Within PBEsol, O₃PbRuSe (space group Amm2) is found to have a density of states within about 0.2 eV of the Fermi level of 0.648 states/eV per atom, a spin polarisation near the Fermi level of 13.33 % and a largest spin moment on one atom of 0.732 μB.